{"formula": "α-cristobalite SiO2(101) with 4.9 single Si-OH groups per nm²", "case": "reaction O-SiMe3* + Sn(NMe2)4 → O-Sn(NMe2)3* + SiMe3(NMe2) (inhibitor's displacement; following O-H* + SiMe3(NMe2) → O-SiMe3* + HNMe2; the grafted Si is bonded to one O of the surface), 1.63 nm² supercell", "xc": "RPBE//r2SCAN+rVV10", "remark": "not checked against measurements; includes a rearrangement after desorption", "desorption energy E_des (gaseous product) [eV]": -2.14}
{"formula": "β-Si3N4(0001), surface coverage 6.0 NH2 nm⁻² and 6.0 NH nm⁻²", "case": "reaction N-H* + Sn(NMe2)4 → N-Sn(NMe2)3* + HNMe2 (first ligand exchange), 1.50 nm² supercell", "xc": "rev-vdW-DF2//r2SCAN+rVV10", "remark": "not checked against measurements; includes a rearrangement after desorption", "desorption energy E_des (gaseous product) [eV]": -0.41}
{"formula": "Si(111) with a single hydrogen atom chemisorbed on each first-layer silicon atom", "case": "etch step (*Si)3Si• + Cl2(g) → (*Si)3SiCl + Cl(g) (the dangling bond taking Cl from Cl2), cell area 1.15 nm²", "xc": "r2SCAN+rVV10", "remark": "not checked against measurements; other bonds change too", "desorption energy E_des of the volatile product [eV]": 1.54}